formula, system, functional, remark, QCC C_Q for Zn-67 [MHz]
amorphous InGaZnO4, "Zn atom (bonded to 5 O; 2.76 Å from the defect) at interstitial H (charge -1; as a hydroxyl; nearest metals Zn at 2.6 Å, Ga at 2.7 Å, In at 2.7 Å, Zn at 2.8 Å and Ga at 2.8 Å)", HSE06 on r2SCAN geometries, "such values missed their lab check; a learned potential made the glass; metals trap two of the electrons, and in HSE06 such forms are almost never as stable as charge +1; the sign means little, as η is near 1", -14.7